Simulation summary

Q: What does r2SCAN give for a Ga atom (bonded to 5 O; 3.70 Å from the defect) at an O vacancy holding one H (charge -1; as H on metal; the missing O was bonded to 1 Ga and 3 Zn; nearest metals Zn at 1.7 Å, Zn at 1.8 Å, Zn at 2.3 Å, Ga at 2.8 Å and In at 3.5 Å) in In-Ga-Zn oxide (amorphous, 1:2:1 metal atomic ratio) (remark: such values missed their lab check; a learned potential made the glass; metals trap two of the electrons, and in HSE06 such forms are almost never as stable as charge +1; the sign means little, as η is near 1)?
A: The quadrupole coupling C_Q of ⁷¹Ga is -9.0 MHz and the field-gradient asymmetry η is 0.93.

Task: estimate the ωB97M(2)//PBE0-D3(BJ) result for the gas-phase reaction AlMe2(CH2Ph) → AlMe2 + CH2Ph (remark: not checked against measurements).
Answer: bond dissociation enthalpy at 298 K 303.1 kJ/mol

Task: estimate the optB88-vdW//rev-vdW-DF2 result for CH$_{3}$CH$_{2}$CHC(ads) → CH$_{3}$CHCHC(ads) + H(ads) on TiN(100) with mixed N/Ti termination (remark: the same calculation in rev-vdW-DF2 missed its lab check).
Answer: activation barrier from the adsorbed reactant 1.27 eV

Q: What does HSE06 ΔSCF on r2SCAN+rVV10 geometries give for a C atom (in C4H11OSi; bonded to 2 H, O and C) of the adsorbed product of the step O-H* + SiMe3(OEt) → O-SiMe2(OEt)* + CH4 on amorphous SiO$_{2}$ bearing 4.1 OH groups per square nanometer (adsorption density 0.69 nm⁻²) (remark: not checked against measurements; one small patch, and a learned potential made the glass; the surface is metastable, as it has a lower form; the product may have lower forms)?
A: The core-level C 1s binding-energy shift (relative to C bonded to 2 H, O and C in gaseous SiMe3(OEt)) is 0.04 eV.

Task: estimate the r2SCAN+rVV10 result for the reaction O-[C4H12NSi]* + AlMe2(OiPr) → O-AlMe(OiPr)* + [C4H12NSi]Me (AlMe2(OiPr) = isopropoxodimethylaluminium) at a full inhibitor layer of bis(dimethylamino)dimethylsilane (bound by SiMe2(NMe2)2 + H* → SiC4H12N* + C2H7N; 1.8 per nm²) on amorphous Al2O3 with 7.2 OH per nm² (1.11 nm² cell) (remark: one patch of a glass that a learned potential made; the slab has a lower form).
Answer: Bader charge of the reacting O atom at the transition state -1.70 e, Bader charge of the reacting Si atom at the transition state 3.03 e, Bader charge of the reacting Al atom at the transition state 2.50 e and Bader charge of the reacting C atom at the transition state -0.67 e

Q: What does r2SCAN with HSE06 band edges give for a Ta-for-Sc substitution (Ta$_{Sc}$) in ScAl$_{7}$N$_{8}$ (space group Cm) (atomically ordered alloy) (remark: spin-orbit coupling matters here, and is left out; less sure for a partly filled d or f shell; the host's gap may be too narrow)?
A: The transition level above valence band (+2/+1) is 3.73 eV, the transition level below conduction band (+2/+1) is 1.62 eV, the transition level above valence band (+1/0) is 4.33 eV, the transition level below conduction band (+1/0) is 1.01 eV, the transition level above valence band (0/-1) is 5.10 eV and the transition level below conduction band (0/-1) is 0.25 eV.

Q: What does r2SCAN+rVV10 on rev-vdW-DF2 geometries give for an ordered monolayer of the thiol C12H10S (R-SH → RS* + ½ H2, R = biphenyl-4-yl) on clean Mo(110) (remark: this kind of calculation missed its lab check)?
A: The packing density with the lowest energy per molecule (out of 3.58, 4.09 and 4.77) is 3.58 molecules/nm².

Task: estimate the r2SCAN+rVV10 result for Pt_1 on clean InP(110) (remark: this method missed its lab check on barriers; the adatom is metastable, as it's lower once it enters or rearranges the surface; it may sink or react before it hops).
Answer: hopping diffusion barrier in the easiest direction 0.741 eV and hopping diffusion barrier in the second easiest direction 1.191 eV

Q: What does r2SCAN+rVV10 give for HF-adsorbed a-HfO$_{2}$ (2.5 HF/nm², initially bare surface) (cell area 1.20 nm²) (remark: a rebuilt layer, which a real surface needn't reach; from a provisional projection; one patch of a glass that a learned potential made)?
A: The mean H-O ICOHP (added H bonded to 1 O) is -9.28 eV and the mean H-O bond order ICOBI (added H bonded to 1 O) is 0.80.

Task: estimate the PBEsol on rescaled r2SCAN geometries result for a self-supporting film (orientation (100), thickness 1.24 nm) of CoSi$_{2}$ (space group Fm-3m) (9 atomic layers, Si-terminated on both sides, ordered N adlayer of 7.1 atoms/nm² on the top surface) (remark: this method missed its lab check on elements' work functions).
Answer: work function (mean of the top and bottom faces) 4.92 eV

Task: estimate the HSE06 result for interstitial O near the interface of SiO2 on Si3N4 (0.5 Å into the amorphous Si3N4 from interface 1, bonded to 2 Si at charge +1, bonded to 2 Si at charge -2) (remark: one site in one model; this method missed its lab check).
Answer: isotropic N-14 hyperfine coupling of the atom with the most spin (charge state +1) 22.1 MHz

Task: estimate the one-shot HSE06 on r2SCAN+rVV10 orbitals and geometries result for a vacuum-separated ZrO$_{2}$ (110) slab containing 3 cation planes and constructed from the nonpolar orthorhombic structure (space group Pbcn) (pristine surface, indexed using lattice parameters 5.0, 5.6 and 5.2 Å) (remark: not checked against measurements).
Answer: energy of the crystal that it was cut from relative to the bulk monoclinic (P21/c) phase 108.6 meV per cation